DFT results

HfFe₅ (space group F-43m, #216), uniaxial strain ε = +3.6% along [110] by PBEsol+SOC → net magnetic moment μ 1.80 μ_B/atom
Eu₃Mg₂Cu₂P₄ (space group P-3m1, #164) by HSE12s → net magnetic moment μ 1.91 μ_B/atom
Ba2SmZrO6 (space group C2/m) by HSE06 → net magnetic moment μ 0.40 μ_B/atom
Ba₂EuCaMg₂ (space group I4/mmm, #139) by r2SCAN (remark: not the ground state) → net magnetic moment μ 1.29 μ_B/atom
Sc₂ZrTiAg₈ (space group I4/mmm, #139) by HSE06 → net magnetic moment μ 0.11 μ_B/atom
Zr₂CrN (space group R-3m, #166) by r2SCAN-L → net magnetic moment μ 0.91 μ_B/atom
Co₃In₂B₂ (space group Cmmm, #65) by r2SCAN → net magnetic moment μ 0.42 μ_B/atom
Ba₂CoZnO₂Se₂ (space group P3m1, #156) by HLE17 (remark: not the ground state) → net magnetic moment μ 0.37 μ_B/atom
MnGe₂SeTe₂ (space group P3m1, #156) by LDA (remark: not the ground state) → net magnetic moment μ 0.83 μ_B/atom
CoSc3N (space group Pm-3m) by r2SCAN+SOC (remark: doubtful) → net magnetic moment μ 0.37 μ_B/atom
Hf₂TaMoS₄Se₄ (space group C2/m, #12) by r2SCAN+D3(BJ) (remark: not the ground state) → net magnetic moment μ 0.23 μ_B/atom
Cd2MnTe3 (space group P63mc) by PBEsol (remark: not the ground state) → net magnetic moment μ 0.83 μ_B/atom